{"compound": "ReAlSi", "space_group": "C2", "method": "r2SCAN+rVV10", "mean electron effective mass [m_e]": 0.52}
{"compound": "Tl₂BaSe₂ (thallium barium selenide)", "space_group": "R3̄m, no. 166", "method": "DD-r2SCANH with spin-orbit coupling", "excess of the least direct gap over the band gap by DD-r2SCANH [eV]": 0.00}
{"compound": "ClLaTe", "space_group": "P4/nmm, no. 129", "method": "rev-vdW-DF2", "volume [Å³/atom]": 28}
{"compound": "KCeNi2P2", "space_group": "P-3m1", "method": "r2SCAN", "volume [Å³/atom]": 20}
{"compound": "KSbS2", "space_group": "C2/c", "method": "r2SCAN+rVV10", "density [g/cm³]": 3.26, "energy above competing phases [meV/atom]": -24, "cohesive energy [eV/atom]": 3.34, "observed": "density 3.19 g/cm³ (direct density measurement)"}
{"compound": "CaBe₂N₂ (calcium beryllium nitride)", "space_group": "I4/mcm, no. 140", "method": "r2SCAN, averaged at 300 K", "mean hole mass [mₑ]": 2.45}
{"compound": "ZnF₂ (zinc fluoride)", "space_group": "Pa3̄, no. 205", "method": "r2SCAN", "computed least direct gap [eV]": 4.31, "observed": "ZnF2 (P42/mnm): band gap 7.0 eV"}
{"compound": "SnTaS₂ (tin tantalum sulfide)", "space_group": "P6₃/mmc, no. 194", "method": "r2SCAN+rVV10", "share of sunlight that a flat surface absorbs [%]": 48, "plasmonic quality −ε1/ε2 at 633 nm": 0.24, "reflectance at 633 nm [%]": 51, "transmittance of daylight through a film 10 nm thick [%]": 49, "contrast of the reflectance between polarisations at 633 nm [points]": 21, "ratio of the second-greatest to the greatest of the three principal plasma energies": 1}
{"compound": "TlAs (thallium arsenide)", "space_group": "R3̄m, no. 166", "method": "r2SCAN", "volume [Å³/atom]": 27}
{"compound": "Ba-Ca-La-Bi compound Ba₂CaLaBi₃", "space_group": "P2₁3, no. 198", "method": "r2SCAN", "density [g/cm³]": 6.59, "energy above competing phases [meV/atom]": 53, "cohesive energy [eV/atom]": 3.59}
{"compound": "LiMnO₄ (lithium manganese oxide)", "space_group": "Cmcm, no. 63", "method": "HSE06", "computed least direct gap [eV]": 2.70}
{"compound": "Bi₂BrTe", "space_group": "R3̄m, no. 166", "method": "rev-vdW-DF2", "formation energy [eV/atom]": -0.3}
{"compound": "K₂PdAs (potassium palladium arsenide)", "space_group": "Cmcm, no. 63", "method": "r2SCAN+rVV10", "highest plasma frequency [eV]": 3.32, "ratio of the highest to the middle plasma frequency": 3.0}
{"compound": "GeO₂", "space_group": "P3̄1m, no. 162", "method": "HSE06", "computed least direct gap [eV]": 3.21, "density [g/cm³]": 6.37, "observed": "GeO2 (phase not stated): density 4.25 g/cm³; GeO2 (rutile, P42/mnm): band gap 4.68 eV"}
{"compound": "Li-Ca-Cd compound LiCaCd", "space_group": "Pnma, no. 62", "system": "wavelength: 350, thickness: 10", "method": "PBEsol", "yellowness b*": 3, "chroma C*": 3, "share of sunlight that a flat surface absorbs [%]": 21, "transmittance of daylight through a film 10 nm thick [%]": 52, "width of the hyperbolic range of photon energy [eV]": 0.00, "contrast of the reflectance between polarisations at 350 nm [points]": 14}
{"compound": "BiI₃ (bismuth iodide)", "space_group": "Cmcm, no. 63", "method": "r2SCAN+D4", "density-of-states mass of the electrons [mₑ]": 2.55, "electrons' least distance to the next band, among the states near their edge [eV]": 0.00, "electron mass in the lightest direction [mₑ]": 0.61, "electron mass in the heaviest direction [mₑ]": 2.75, "electrons' distance to the next band at their edge [eV]": 0.05, "density-of-states mass of the holes [mₑ]": 2.78}